First-principles data

Calculations on NiGaAl in F-43m, No. 216 with DFT (LDA) yield a N(E) within ~0.2 eV of E_F of 0.404 states/eV per atom and a mean carrier speed at the Fermi energy of 9.544 10⁵ m/s.